Q: What does r²SCAN+U give for Fe1 O6 Ta1 Zr1 (#102)?
A: The mean electron mass is 12.00 m_e.

Q: What does r²SCAN+U give for terbium orthoferrite (#62)?
A: The mean electron mass is 3.70 m_e.